DFT results

amorphous multicomponent oxide with In, Ga and Zn cations in a mole ratio of 5:1:3, O atom (neighbours Ga at 1.86 Å (which has 4 O), Zn at 1.98 Å (4 O), In at 2.19 Å (6 O), In at 2.21 Å (5 O); 3.99 Å from the defect) at an O vacancy (charge 0; the missing O was bonded to 3 In and 1 Zn; nearest metals In at 1.7 Å, In at 1.9 Å, Zn at 2.2 Å, In at 2.7 Å and In at 3.5 Å), 1 eV broadening, energy scale calibrated to ZnO's measured peak / r2SCAN with a full core hole (remark: such values missed their lab check; a learned potential made the glass) / O K-edge absorption threshold (taken at a cross-section of 0.25 Mb) 532.50 eV / center of gravity of the O K-edge absorption from 528 to 548 eV 538.80 eV / O K-edge XAS peak position (1st of 2 peaks) 534.6 eV / O K-edge absorption peak energy (2nd of 2 peaks) 543.7 eV
amorphous multicomponent oxide with In, Ga and Zn cations in a mole ratio of 3:1:2, O atom (neighbours In at 2.04 Å (which has 5 O), In at 2.07 Å (5 O), In at 2.08 Å (5 O)), defect-free, quenched sample 3, 1 eV broadening, energy scale calibrated to ZnO's measured peak / r2SCAN with a full core hole (remark: such values missed their lab check; a learned potential made the glass) / O K-edge absorption threshold (taken at a cross-section of 0.25 Mb) 531.50 eV / center of gravity of the O K-edge absorption from 528 to 548 eV 538.51 eV / O K-edge XAS peak position (1st of 3 peaks) 533.2 eV / O K-edge absorption peak energy (2nd of 3 peaks) 535.5 eV / oxygen K-edge NEXAFS peak position (3rd peak out of 3) 546.8 eV
a-InGaZnO4 cooled at a rate of 3 × 10¹² K/s, O atom (neighbours Ga at 1.78 Å (which has 4 O), Zn at 2.02 Å (4 O), In at 2.18 Å (5 O); 2.22 Å from the defect) at an O vacancy (charge +2; the missing O was bonded to 2 In and 1 Ga; nearest metals In at 2.5 Å, In at 2.6 Å, Ga at 2.6 Å, Ga at 3.2 Å and Zn at 3.2 Å), 1 eV broadening, energy scale calibrated to ZnO's measured peak / r2SCAN with half a core hole (remark: such values missed their lab check; a learned potential made the glass) / O K-edge absorption threshold (taken at a cross-section of 0.25 Mb) 531.43 eV / center of gravity of the O K-edge absorption from 528 to 548 eV 538.76 eV / O K-edge XAS peak position (1st of 3 peaks) 534.3 eV / O K-edge absorption peak energy (2nd of 3 peaks) 538.2 eV / oxygen K-edge NEXAFS peak position (3rd peak out of 3) 543.4 eV
amorphous multicomponent oxide with In, Ga and Zn cations in a mole ratio of 1:1:2, O atom (neighbours Zn at 1.88 Å (which has 3 O), Zn at 2.09 Å (4 O), In at 2.13 Å (5 O), In at 2.26 Å (6 O); 2.23 Å from the defect) at an O vacancy (charge +2; the missing O was bonded to 1 Ga and 2 Zn; nearest metals Zn at 1.9 Å, Zn at 2.1 Å, Ga at 2.6 Å, Ga at 3.1 Å and Zn at 3.2 Å), 1 eV broadening, energy scale calibrated to ZnO's measured peak / r2SCAN with half a core hole (remark: such values missed their lab check; a learned potential made the glass) / O K-edge absorption threshold (taken at a cross-section of 0.25 Mb) 531.40 eV / center of gravity of the O K-edge absorption from 528 to 548 eV 538.66 eV / O K-edge XAS peak position (1st of 2 peaks) 532.8 eV / O K-edge absorption peak energy (2nd of 2 peaks) 541.8 eV
amorphous multicomponent oxide with In, Ga and Zn cations in a mole ratio of 1:2:1, O atom (neighbours Ga at 1.84 Å (which has 5 O), Ga at 1.85 Å (4 O), Zn at 2.16 Å (5 O), Zn at 2.44 Å (5 O)), defect-free, quenched sample 1, 1 eV broadening, energy scale calibrated to ZnO's measured peak / LAK with a full core hole on r2SCAN geometries (remark: such values missed their lab check; a learned potential made the glass) / O K-edge absorption threshold (taken at a cross-section of 0.25 Mb) 532.68 eV / center of gravity of the O K-edge absorption from 528 to 548 eV 538.46 eV / O K-edge absorption peak energy (single peak) 535.2 eV
amorphous multicomponent oxide with In, Ga and Zn cations in a mole ratio of 1:3:6, O atom (of a hydroxyl; neighbours Zn at 1.94 Å (which has 3 O), Zn at 2.01 Å (4 O), Zn at 2.15 Å (4 O); H at 0.994 Å; 0.99 Å from the defect) at interstitial H (charge +1; as a hydroxyl; nearest metals Zn at 2.4 Å, Zn at 2.5 Å, Zn at 2.5 Å, Zn at 2.6 Å and Ga at 2.8 Å), 1 eV broadening, energy scale calibrated to ZnO's measured peak / LAK with a full core hole on r2SCAN geometries (remark: such values missed their lab check; a learned potential made the glass) / O K-edge absorption threshold (taken at a cross-section of 0.25 Mb) 533.80 eV / center of gravity of the O K-edge absorption from 528 to 548 eV 539.50 eV / O K-edge XAS peak position (1st of 2 peaks) 535.4 eV / O K-edge absorption peak energy (2nd of 2 peaks) 539.1 eV
amorphous multicomponent oxide with In, Ga and Zn cations in a mole ratio of 2:1:1, O atom (neighbours In at 2.03 Å (which has 6 O), In at 2.06 Å (5 O), In at 2.16 Å (6 O)), defect-free, quenched sample 4, 1 eV broadening, energy scale calibrated to ZnO's measured peak / LAK with a full core hole on r2SCAN geometries (remark: such values missed their lab check; a learned potential made the glass) / O K-edge absorption threshold (taken at a cross-section of 0.25 Mb) 531.21 eV / center of gravity of the O K-edge absorption from 528 to 548 eV 538.13 eV / O K-edge XAS peak position (1st of 3 peaks) 532.8 eV / O K-edge absorption peak energy (2nd of 3 peaks) 535.3 eV / oxygen K-edge NEXAFS peak position (3rd peak out of 3) 538.3 eV
amorphous In2O3, O atom (neighbours In at 2.08 Å (which has 5 O), In at 2.12 Å (6 O), In at 2.14 Å (6 O)), defect-free, quenched sample 2, 1 eV broadening, energy scale calibrated to ZnO's measured peak / r2SCAN with a full core hole (remark: such values missed their lab check; a learned potential made the glass) / O K-edge absorption threshold (taken at a cross-section of 0.25 Mb) 531.13 eV / center of gravity of the O K-edge absorption from 528 to 548 eV 538.03 eV / O K-edge XAS peak position (1st of 2 peaks) 532.5 eV / O K-edge absorption peak energy (2nd of 2 peaks) 537.8 eV
amorphous indium-gallium oxide (3:1 In:Ga), O atom (neighbours Ga at 1.91 Å (which has 4 O), Ga at 1.98 Å (4 O), In at 2.23 Å (5 O), In at 2.27 Å (5 O)), defect-free, quenched sample 1, 1 eV broadening, energy scale calibrated to ZnO's measured peak / r2SCAN with half a core hole (remark: such values missed their lab check; a learned potential made the glass) / O K-edge absorption threshold (taken at a cross-section of 0.25 Mb) 532.53 eV / center of gravity of the O K-edge absorption from 528 to 548 eV 538.68 eV / O K-edge XAS peak position (1st of 2 peaks) 535.6 eV / O K-edge absorption peak energy (2nd of 2 peaks) 538.3 eV
amorphous In-Ga-Zn oxide (In:Ga:Zn = 5:1:6), O atom (neighbours Zn at 1.87 Å (which has 4 O), In at 2.03 Å (5 O), In at 2.14 Å (6 O); 2.9 Å from the defect) at an O vacancy (charge +2; the missing O was bonded to 2 In and 1 Ga; nearest metals In at 2.2 Å, Ga at 2.5 Å, Zn at 3.2 Å, Zn at 3.3 Å and In at 3.3 Å), 1 eV broadening, energy scale calibrated to ZnO's measured peak / r2SCAN with a full core hole (remark: such values missed their lab check; a learned potential made the glass; includes a lasting rearrangement of the glass) / O K-edge absorption threshold (taken at a cross-section of 0.25 Mb) 531.36 eV / center of gravity of the O K-edge absorption from 528 to 548 eV 538.66 eV / O K-edge XAS peak position (1st of 3 peaks) 533.5 eV / O K-edge absorption peak energy (2nd of 3 peaks) 540.6 eV / oxygen K-edge NEXAFS peak position (3rd peak out of 3) 546.4 eV
amorphous multicomponent oxide with In, Ga and Zn cations in a mole ratio of 10:1:1, O atom (neighbours In at 2.08 Å (which has 6 O), In at 2.18 Å (6 O), In at 2.26 Å (6 O), In at 2.63 Å (5 O); 2.6 Å from the defect) at an O vacancy (charge 0; the missing O was bonded to 2 In and 1 Zn; nearest metals In at 1.7 Å, In at 1.9 Å, Zn at 2.1 Å, In at 3.4 Å and In at 3.5 Å), 1 eV broadening, energy scale calibrated to ZnO's measured peak / r2SCAN with a full core hole (remark: such values missed their lab check; a learned potential made the glass; it may ionize in a larger cell) / O K-edge absorption threshold (taken at a cross-section of 0.25 Mb) 531.29 eV / center of gravity of the O K-edge absorption from 528 to 548 eV 538.17 eV / O K-edge XAS peak position (1st of 2 peaks) 533.4 eV / O K-edge absorption peak energy (2nd of 2 peaks) 538.9 eV
amorphous multicomponent oxide with In, Ga and Zn cations in a mole ratio of 3:1:1, O atom (neighbours Ga at 1.95 Å (which has 5 O), In at 2.12 Å (6 O), In at 2.18 Å (6 O), In at 2.18 Å (6 O)), defect-free, quenched sample 3, 1 eV broadening, energy scale calibrated to ZnO's measured peak / r2SCAN with half a core hole (remark: such values missed their lab check; a learned potential made the glass) / O K-edge absorption threshold (taken at a cross-section of 0.25 Mb) 532.26 eV / center of gravity of the O K-edge absorption from 528 to 548 eV 538.99 eV / O K-edge XAS peak position (1st of 2 peaks) 534.2 eV / O K-edge absorption peak energy (2nd of 2 peaks) 539.7 eV